DFT results

BEEF-vdW predicts that the Fe_Ni defect in cubic InAgNi4 [F-43m] (1 in 16) (remark: doubtful: it includes the strain energy of another functional's geometry) has a ΔE_sub of 0.29 eV. BLYP gives the (110) surface of ScPtPdIn [F-43m] (6.9 Å film) a N(E) within ~0.2 eV of E_F of 0.611 states/eV per atom.